Simulation summary

* hydroxylated monoclinic ZrO2(-111) surface (4.5 bridging OH/nm²), Zr atom (in C4H12N2Zr; bonded to 2 N, and to 4 O of the surface) of the adsorbed product of the step O-H* + O-Zr(NMe2)3* → (O)2Zr(NMe2)2* + HNMe2 (earlier: Zr(NMe2)4 binds at O-H and loses NMe2 as HNMe2), at a coverage of 0.75/nm²: r2SCAN ΔSCF on r2SCAN+rVV10 geometries (remark: not checked against measurements; the product may have lower forms; less sure for a transition metal in a compound) Zr 3d5/2 binding energy shift referenced to Zr bonded to 4 N in gas-phase tetrakis(dimethylamido)zirconium -0.06 eV, initial-state part of the Zr 3d5/2 shift (relative to Zr bonded to 4 N in gaseous Zr(NMe2)4) 0.76 eV, final-state (screening) part of the Zr 3d5/2 shift (relative to Zr bonded to 4 N in gaseous Zr(NMe2)4) -0.82 eV